First-principles data

Q: What does PET-OMat-S (machine-learned potential) give for YLa₃N₄ (Pm-3m) (remark: doubtful: the cell and its end members may not have kept one structure)?
A: The energy relative to the composition-weighted average of LaN and YN in their Fm-3m forms is 56.23 meV/atom.